First-principles data

r2SCAN ΔSCF on r2SCAN+rVV10 geometries predicts that an N atom (bonded to 2 C and Sn; one of 2 alike) of intact adsorbed Sn(NMe2)4 on bare, unpassivated (001) surface of the C54 polymorph of TiSi2 (coverage 0.64 × 10¹⁴ cm⁻²) (remark: not checked against measurements; the thin slab distorts; the surface is metastable, as it has a lower form; partly dissociated, with a bond stretched by over 18%; at best metastable, as a reacted form is lower) has a vacuum-referenced N 1s binding-energy shift (using the adsorbate-free surface work function) relative to N bonded to 2 C and Sn in gaseous Sn(NMe2)4 of -1.80 eV, a N 1s initial-state CLS (vs. N bonded to 2 C and Sn in gas-phase TDMASn, adsorbate-free surface work function added) of -0.02 eV and a final-state (screening) part of the N 1s shift (relative to N bonded to 2 C and Sn in gaseous Sn(NMe2)4, after adding the adsorbate-free surface's work function) of -1.78 eV.
r2SCAN ΔSCF on r2SCAN+rVV10 geometries predicts that an N atom (bonded to 2 C and Si, and to Cu of the surface) of intact adsorbed SiH2(NEt2)2 on adsorbate-free Cu (111) facet (coverage 0.67 × 10¹⁴ cm⁻²) (remark: not checked against measurements) has a core-level N 1s binding-energy shift (relative to N bonded to 2 C and Si in gaseous SiH2(NEt2)2, after adding the adsorbate-free surface's work function) of -0.06 eV, an initial-state part of the N 1s shift (relative to N bonded to 2 C and Si in gaseous SiH2(NEt2)2, after adding the adsorbate-free surface's work function) of 2.38 eV and a final-state (screening) part of the N 1s shift (relative to N bonded to 2 C and Si in gaseous SiH2(NEt2)2, after adding the adsorbate-free surface's work function) of -2.44 eV.
PBEsol ΔSCF on r2SCAN+rVV10 geometries gives an N atom (bonded to 3 Si, and to Hf of the surface) of intact adsorbed trisilylamine on pristine monoclinic HfO2(-111) (coverage 0.76 × 10¹⁴ cm⁻²) (remark: not checked against measurements; at best metastable, as a reacted form is lower) a ΔBE(N 1s) vs. gas-phase SiH3(NSi2H6) (reference N bonded to 3 Si) of -0.66 eV.
HSE06 ΔSCF on r2SCAN geometries predicts that Al on Ga's site next to In on Ga's site in wurtzite GaN (P63mc) (charge 0, atom: N with 1 Al at 1.87 Å, 2 Ga at 1.93 to 1.94 Å and 1 In at 2.11 Å, 1.9 Å from the defect) (remark: such values missed their lab check) has a N 1s XPS chemical shift relative to the defect-free host of -0.25 eV.
r2SCAN ΔSCF on HSE06 geometries predicts that an N atom (bonded to 1 Si at 1.71 Å and 3 Ga at 2.00 to 2.13 Å; bonded to the added Si; 1.5 Å into the GaN from the interface at the Ga face (0001) of GaN) at a Ga dangling bond (backed by three N) with Si in place of the Ga (charge +2; 1.4 Å into the GaN from the interface at the Ga face (0001) of GaN) in a stack of Al2SiO5 on GaN(0001) (remark: atoms' shifts narrowly missed their lab check; one small model of the interface) has a N 1s BE shift (reference: mean line position inside defect-free GaN) of 1.89 eV.
PBEsol ΔSCF on r2SCAN geometries predicts that a B antisite on the N site neighboring C replacing N in hexagonal boron nitride (at the measured lattice, charge +3, atom: N with 4 B at 1.54 to 1.58 Å, 1.5 Å from the defect) (remark: such values missed their lab check) has a N 1s XPS chemical shift relative to the defect-free host of 4.30 eV.
r2SCAN ΔSCF on r2SCAN+rVV10 geometries gives an N atom (bonded to 2 C and Hf, and to Al of the surface) of intact adsorbed Hf(NEtMe)4 on Al2O3 (amorphous, 7.2 surface OH per nm²) (coverage 0.45 × 10¹⁴ cm⁻²) (remark: not checked against measurements; one small patch, and a learned potential made the glass; the surface is metastable, as it has a lower form; at best metastable, as a reacted form is lower) a N 1s core-level shift relative to N bonded to 2 C and one Hf in gas-phase Hf(NEtMe)4 of 0.53 eV, a N 1s binding energy shift excluding final-state screening, with respect to N bonded to 2 C and Hf in gas-phase TEMAHf of 1.06 eV and a final-state component of ΔBE(N 1s) vs. N bound to 2 C and Hf in Hf(NEtMe)4(g) of -0.53 eV.
PBEsol ΔSCF on r2SCAN+rVV10 geometries gives an N atom (in H3N2Ni; bonded to H, N and Ni; accepting an H bond from O) of the adsorbed product of the step O-Ni(acac)* + N2H4 → O-Ni(NHNH2)* + Hacac (earlier: Ni(acac)2 binds at O-H and loses acac as Hacac) on α-cristobalite SiO2(101) surface with 4.9 single silanol groups per nm² (coverage 0.61 × 10¹⁴ cm⁻²) (remark: not checked against measurements; the product may have lower forms) a N 1s XPS chemical shift referenced to the N atom bonded to N and 2 H in the free N2H4 molecule of 0.03 eV.
PBEsol ΔSCF on r2SCAN geometries gives Be on Al's site next to Ge on Al's site in wurtzite AlN (P63mc) (charge 0, atom: N with 1 Ge at 1.86 Å, 2 Al at 1.90 Å and 1 Be at 1.92 Å, 1.9 Å from the defect) (remark: such values missed their lab check) a N 1s XPS chemical shift relative to the defect-free host of 0.29 eV.
RPBE ΔSCF on r2SCAN+rVV10 geometries gives an N atom (in C6H18N3Ti; bonded to 2 C and Ti; accepting an H bond from N; one of 2 alike) of the adsorbed product of the step N-Ti(NEtMe)3* + NH3 → N-Ti(NH2)(NEtMe)2* + HNEtMe (earlier: Ti(NEtMe)4 binds at N-H and loses NEtMe as HNEtMe) on TiN(111), with a full layer of NH in the places of the next N (coverage 1.08 per nm²) (remark: not checked against measurements; an idealized termination; the product may have lower forms; the hole is probably overscreened in this small cell) a core-level N 1s binding-energy shift (relative to N bonded to 2 C and Ti in gaseous Ti(NEtMe)4, after adding the adsorbate-free surface's work function) of -2.30 eV.
r2SCAN ΔSCF on r2SCAN+rVV10 geometries gives an N atom (in CH3N; bonded to C, and to 3 W of the surface) of the adsorbed product of the step NMe2* → NMe* + CH3* (earlier: NMe2 is adsorbed alone) on adsorbate-free W (110) facet (coverage 0.88 × 10¹⁴ cm⁻²) (remark: not checked against measurements; the product may have lower forms) a core-level N 1s binding-energy shift (relative to N bonded to H and 2 C in gaseous HNMe2, after adding the adsorbate-free surface's work function) of -2.47 eV, an initial-state part of the N 1s shift (relative to N bonded to H and 2 C in gaseous HNMe2, after adding the adsorbate-free surface's work function) of 1.89 eV and a final-state (screening) part of the N 1s shift (relative to N bonded to H and 2 C in gaseous HNMe2, after adding the adsorbate-free surface's work function) of -4.36 eV.
PBEsol ΔSCF on r2SCAN+rVV10 geometries gives an N atom (in C6H12NSi2; bonded to 2 Si, and to 3 Ti of the surface) of reacted SiMe3(NHSiMe3) (split into C6H12NSi2 (on Ti) and 7 × H (on Ti)) on adsorbate-free Ti (0001) facet (coverage 0.84 × 10¹⁴ cm⁻²) (remark: not checked against measurements; other products may be lower) a core-level N 1s binding-energy shift (relative to N bonded to H and 2 Si in gaseous SiMe3(NHSiMe3), after adding the adsorbate-free surface's work function) of -1.19 eV.
HSE06 ΔSCF on r2SCAN+rVV10 geometries predicts that an N atom (bonded to 2 C and Zr, and to Si of the surface; one of 2 alike) of intact adsorbed Zr(NEtMe)4 on clean (100) surface of silicon with p(2×2) ordering of buckled dimers (coverage 0.42 × 10¹⁴ cm⁻²) (remark: not checked against measurements; partly dissociated, with a bond stretched by over 18%) has a N 1s core-level shift with respect to N bound to 2 C and Zr in gaseous Zr(NEtMe)4 of 1.48 eV.
r2SCAN ΔSCF on r2SCAN+rVV10 geometries gives an N atom (in C6H18HfN3; bonded to 2 C and Hf; one of 2 alike) of the adsorbed product of the step O-H* + Hf(NMe2)4 → O-Hf(NMe2)3* + HNMe2 on hydroxylated (001) surface of monoclinic ZrO2 with 7.5 bridging OH groups per nm² (coverage 0.93 × 10¹⁴ cm⁻²) (remark: not checked against measurements; the product may have lower forms) a N 1s CLS vs. the N site with one Hf and 2 C as bonded neighbours in gas-phase TDMAHf of -0.68 eV, a N 1s binding-energy shift excluding final-state relaxation (reference: N bonded to 2 C and Hf in the gas-phase Hf(NMe2)4 precursor) of 0.23 eV and a final-state relaxation part of the N 1s chemical shift relative to N bonded to 2 C and one Hf in an isolated Hf(NMe2)4 molecule of -0.91 eV.
PBEsol ΔSCF on r2SCAN+rVV10 geometries gives an N atom (in a molecule with no bond to the surface; bonded to 2 C and Si) of intact adsorbed SiMe3(NMe2) on Ru(0001) surface with a monolayer of hydrogen adsorbed at fcc hollow sites (coverage 0.99 × 10¹⁴ cm⁻²) (remark: not checked against measurements; the hole is probably overscreened in this small cell) a core-level N 1s binding-energy shift (relative to N bonded to 2 C and Si in gaseous SiMe3(NMe2), after adding the adsorbate-free surface's work function) of -0.87 eV.
PBEsol ΔSCF on r2SCAN+rVV10 geometries gives an N atom (in C7H12NOZr; bonded to 2 C and Zr; accepting an H bond from O) of the adsorbed product of the step O-Zr(C5H5)(NMe2)2* + H2O → O-Zr(C5H5)(NMe2)(OH)* + HNMe2 (earlier: ZrCp(NMe2)3 binds at O-H and loses NMe2 as HNMe2) on hydroxylated hexagonal La2O3(0001), with 10.0 OH per nm² (coverage 0.83 per nm²) (remark: not checked against measurements; one of several forms of this termination; the surface is metastable, as it has a lower form; the product may have lower forms; a little less sure, as it converged slowly) a N 1s chemical shift relative to N bonded to 2 C and Zr in gaseous cyclopentadienyltris(dimethylamido)zirconium, averaged over 3 such atoms of -1.92 eV.